ZnSe(110) (F4̄3m) covered by TaN(101̄0) (P6̄m2) by r2SCAN+rVV10 with HSE06 band edges (remark: this method failed a lab check: a barrier's change between two metals on one substrate) → electron Schottky barrier 1.83 eV, hole Schottky barrier 0.516 eV
NiO(100) (Fm3̄m) covered by Au(100) (Fm3̄m) by r2SCAN+rVV10 with HSE06 band edges (remark: this method failed a lab check: a barrier's change between two metals on one substrate) → electron Schottky barrier 2.59 eV, hole Schottky barrier 2.04 eV
MgF₂(110) (P4₂/mnm) covered by RuO₂(110) (P4₂/mnm) by r2SCAN+rVV10 with HSE06 band edges (remark: this method failed a lab check: a barrier's change between two metals on one substrate) → electron Schottky barrier 4.76 eV, hole Schottky barrier 4.87 eV
PdCoO2 on InAs(110) by r2SCAN with HSE06 band edges (remark: this method failed a lab check: a barrier's change between two contacts on one III–V crystal; this method failed a lab check: a barrier's change between two nitrides or other such compounds on Si or Ge) → electron Schottky barrier -0.225 eV, hole Schottky barrier 0.474 eV
C2/m CuAl(001) on F-43m BeTe(100) by r2SCAN+rVV10 with HSE06 band edges (remark: this method failed a lab check: a barrier's change between two metals on one substrate) → electron Schottky barrier 1.87 eV, hole Schottky barrier 0.513 eV
MgTe(101̄0) (P6₃mc) covered by In(101) (I4/mmm) by r2SCAN+rVV10 with HSE06 band edges (remark: this method failed a lab check: a barrier's change between two metals on one substrate) → electron Schottky barrier 1.60 eV, hole Schottky barrier 1.51 eV
Pm-3m NdZn(111) on Fm-3m CdF2(111), fit 2 by r2SCAN+rVV10 with HSE06 band edges (remark: this method failed a lab check: a barrier's change between two metals on one substrate; 4f levels left out) → electron Schottky barrier 0.105 eV, hole Schottky barrier 5.12 eV
GaAs(110) contacted by Zr₅Si₃ by r2SCAN with HSE06 band edges (remark: this method failed a lab check: a barrier's change between two contacts on one III–V crystal; this method failed a lab check: a barrier's change between two nitrides or other such compounds on Si or Ge) → electron Schottky barrier 0.423 eV, hole Schottky barrier 0.802 eV
SiGe(110) (F4̄3m) covered by In(110) (I4/mmm), coincidence cell 2 by r2SCAN+rVV10 with HSE06 band edges (remark: this method failed a lab check: a barrier's change between two metals on one substrate) → electron Schottky barrier 0.831 eV, hole Schottky barrier 0.177 eV
Si(110) contacted by Ni₃Si by r2SCAN with HSE06 band edges → electron Schottky barrier 0.479 eV, hole Schottky barrier 0.640 eV
I4/mmm TiAl3(112) on P63mc AlN(11-20) by r2SCAN+rVV10 with HSE06 band edges (remark: this method failed a lab check: a barrier's change between two metals on one substrate) → electron Schottky barrier 2.32 eV, hole Schottky barrier 3.33 eV
InGaAs₂(001) contacted by Sr by r2SCAN with HSE06 band edges (remark: this method failed a lab check: a barrier's change between two contacts on one III–V crystal; this method failed a lab check: a barrier's change between two nitrides or other such compounds on Si or Ge) → electron Schottky barrier -0.670 eV, hole Schottky barrier 1.19 eV
HfC on ZnS(110) by r2SCAN with HSE06 band edges (remark: this method failed a lab check: a barrier's change between two contacts on one III–V crystal; this method failed a lab check: a barrier's change between two nitrides or other such compounds on Si or Ge) → electron Schottky barrier 1.36 eV, hole Schottky barrier 2.00 eV
Fm-3m Al(110) on C2/m BiS2(110) by r2SCAN+rVV10 with HSE06 band edges (remark: this method failed a lab check: a barrier's change between two metals on one substrate) → electron Schottky barrier 0.303 eV, hole Schottky barrier 1.12 eV
RbI(100) (Fm3̄m) covered by ScB₁₂(100) (Fm3̄m) by r2SCAN+rVV10 with HSE06 band edges (remark: this method failed a lab check: a barrier's change between two metals on one substrate) → electron Schottky barrier 1.55 eV, hole Schottky barrier 3.06 eV
InGaAs₂(110) contacted by NiGe by r2SCAN with HSE06 band edges (remark: this method failed a lab check: a barrier's change between two contacts on one III–V crystal; this method failed a lab check: a barrier's change between two nitrides or other such compounds on Si or Ge) → electron Schottky barrier -0.0662 eV, hole Schottky barrier 0.585 eV